Simulation summary

According to r2SCAN+D3(BJ), a sheet of Hf2VS4Se2 (space group C2/m) (2 layers) has a work function of 6.07 eV. At the HSE03 level, a (100)-oriented surface of calcium gold copper germanide CaAuCuGe2 (space group I-4m2) (film 8.5 angstroms in thickness) shows a work function of 4.15 eV. According to r2SCAN+rVV10, a (101)-oriented surface of Rh-Ni compound Rh4Ni (space group I4/mmm) (film 7.9 angstroms in thickness) has a work function of 4.56 eV. According to HSEsol, a (11-20)-oriented surface of Eu-Cd-Pb compound EuCdPb (space group P63mc) (film 7.5 angstroms in thickness) has a work function of 3.82 eV. According to r2SCAN+D3(BJ)-ATM, a (100)-oriented surface of palladium aluminum germanide Pd7AlGe2 (space group I4/mmm) (film 8.0 angstroms in thickness) has a work function of 4.69 eV. According to DFT-HSE06, a (11-20) film of LaY4Al2 (about 8 Å thick (on the ordered crystal's own axes), with In for the outermost Al) has a work function of 3.43 eV. At the DFT-PBEsol level, the (11-20) C2GaGeHf4 surface (space group P-6m2) (film 4.9 angstroms in thickness) shows a work function of 3.51 eV. At the r2SCAN+SOC level, a (010)-oriented surface of hafnium niobium nitride HfNbN2 (space group Pbcm) (film 10.5 angstroms in thickness) shows a work function of 3.56 eV. According to optB88-vdW, the (0001) surface of MoIr3 (space group P63/mmc) (8.7 Å film) has a work function of 5.07 eV. At the vdW-DF3-opt1 level, the (100) surface of Ta2WB2 (space group P4/mbm) (15.2 Å film) shows a work function of 4.51 eV. At the DFT (LDA) level, a (100)-oriented surface of lanthanum rhodium nickel silicide LaRhNiSi2 (space group I-4m2) (film 8.1 angstroms in thickness) shows a work function of 4.15 eV. At the DFT-PBEsol level, the (110) surface of TiPt2Zn2 (space group C2/m) (9.8 Å film) shows a work function of 4.94 eV. At the DFT-HSE06 level, a (11-20)-oriented surface of tantalum tungsten molybdenum carbide TaWMo2C4 (space group P3m1) (film 7.3 angstroms in thickness) shows a work function of 4.27 eV. According to OFR2, a (010)-oriented surface of iridium gallium germanide IrGaGe2 (space group Cmcm) (film 12.8 angstroms in thickness) has a work function of 4.55 eV. At the HSEsol level, a (001)-oriented surface of Y-Ni-Al compound YNiAl3 (space group Pnma) (film 10.6 angstroms in thickness) shows a work function of 2.95 eV. At the LDA+SOC level, a (010)-oriented surface of Au-Al compound AuAl (space group Pnma) (film 5.3 angstroms in thickness) shows a work function of 4.38 eV. At the DFT-r2SCAN level, a (110)-oriented surface of calcium gold aluminum silicide Ca2Au3Al4Si2 (space group Cmmm) (film 8.1 angstroms in thickness) shows a work function of 4.10 eV. According to DFT-r2SCAN, a (100)-oriented surface of Ir-Ni compound Ir3Ni7 (space group C2/m) (film 12.6 angstroms in thickness) has a work function of 4.68 eV. According to DFT-PBEsol, the (110) surface of MgVCo2 (space group P4/mmm) (4.0 Å film) has a work function of 4.24 eV. At the TM level, a (100)-oriented surface of magnesium germanide Mg3Ge2 (space group P43212) (film 5.3 angstroms in thickness) shows a work function of 3.84 eV. According to DFT (LDA), a 2D sheet of TiOCl (titanium(III) oxychloride) (space group Pmmn) (layer count 2) has a work function of 5.47 eV. According to DFT-HSE06, the (100) C2Ge5Si3 surface (space group Imm2) (film 5.4 angstroms in thickness) (remark: doubtful: the cells may differ in a second way, such as a distortion that only some of them made, so their differences needn't come from the stated change) has a work function of 4.81 eV. According to DFT-r2SCAN, the (001) surface of Ti4C2O (space group C2/m) (9.2 Å film) has a work function of 4.48 eV. According to DFT (LDA), a (010)-oriented surface of vanadium hafnium molybdenum oxide V2HfMoO8 (space group Cmm2) (film 10.0 angstroms in thickness) has a work function of 5.03 eV.